First-principles data

Task: estimate the HSE06 hybrid DFT result for interstitial B in α-quartz SiO2 (P3221) (charge +2, spin 1/2, about C1 symmetry, nucleus: O with 1 B at 1.52 Å and 2 Si at 1.70 to 1.75 Å, 1.52 Å from the atom with the most spin) (remark: this charge is never the stable one).
Answer: oxygen-17 hyperfine interaction tensor eigenvalue closest to zero -37.2 MHz, intermediate-magnitude principal value of the ¹⁷O hyperfine tensor -38.4 MHz, ¹⁷O principal hyperfine coupling constant (largest in magnitude) -62.2 MHz and core contribution to the ¹⁷O Fermi contact term 4.94 MHz

Q: What does HSE06 hybrid DFT give for a Hf vacancy defect in ferroelectric orthorhombic hafnia (charge -1, spin 1/2, about C1 symmetry, nucleus: O with 4 Hf at 2.14 to 2.29 Å, 2.48 Å from the atom with the most spin) (remark: the state is in doubt; the electron may be partly the host's own)?
A: The oxygen-17 hyperfine interaction tensor eigenvalue closest to zero is 4.22 MHz, the intermediate-magnitude principal value of the ¹⁷O hyperfine tensor is 4.32 MHz, the ¹⁷O principal hyperfine coupling constant (largest in magnitude) is -8.12 MHz and the core contribution to the ¹⁷O Fermi contact term is 3.06 MHz.

Task: estimate the HSE06 hybrid DFT result for interstitial O in α-Al2O3 (R-3c) (charge +2, spin 1, about C1 symmetry, nucleus: O with 4 Al at 1.87 to 2.03 Å, 2.29 Å from the atom with the most spin) (remark: a lower, rearranged state exists; the ground state is unsure).
Answer: oxygen-17 hyperfine interaction tensor eigenvalue closest to zero 0.16 MHz, intermediate-magnitude principal value of the ¹⁷O hyperfine tensor 0.53 MHz, ¹⁷O principal hyperfine coupling constant (largest in magnitude) -20.2 MHz and core contribution to the ¹⁷O Fermi contact term 5.55 MHz